RaCuN (space group Cmcm), (110) slab by r²SCAN+rVV10 → specific surface energy 0.5 J/m2
La3Ni4Ge2Si2 (space group I4/mmm), (001) surface, no spin by r²SCAN+rVV10 → specific surface energy 0.6 J/m2